Simulation summary

Calculations on the H-Ti pair (Hᵢ–Ti(Si)) in beta-Si₃N₄ (charge -2, spin 1/2, about Cs symmetry, nucleus: N with 2 Si at 1.69 Å and 1 Ti at 2.07 Å, 2.07 Å from the atom with the most spin) with DD-PBE0 on HSE06 geometries yield a ¹⁴N isotropic hyperfine coupling constant of -5.63 MHz, a nitrogen-14 anisotropic hyperfine parameter (A∥ − a)/2 of -0.53 MHz, a ¹⁴N quadrupole coupling constant e²qQ/h of 1.42 MHz and a spin-up minus spin-down electron count in the atom's Voronoi cell of 0.020 electrons.